Simulation summary

With DFT-r2SCAN, we obtain for CrB-type ScSi (partner: Cu(111), face: (0 0 1)) a work of adhesion to Cu(111) by r2SCAN of 2.14 J/m².